## tungsten(VI) oxide (WO$_{3}$) (space group P4/nmm), Au dopant on a W site (Au$_{W}$), 1 out of 8
LAK results
calculated maximum bandgap in the neighbourhood of the Fermi energy: 0.443 eV
calculated HOMO-LUMO gap: 0.000 eV
expt.: WO3 (P21/c): band gap = 2.8 eV (n-type)